First-principles data

Formula, Space group, Theory, Result
K3BiNi2O6, No. 12, r2SCAN+U, net magnetization 0.00 μ_B/atom
Cu3TiTe4, P-43m, r2SCAN+rVV10, PDOS(E_F) of copper 3d orbitals per eV per atom of Cu 0.55; PDOS(E_F) of titanium 3d orbitals per eV per atom of Ti 1.20; PDOS(E_F) of tellurium 5s orbitals per eV per atom of Te 0.006; PDOS(E_F) of tellurium 5p orbitals per eV per atom of Te 0.92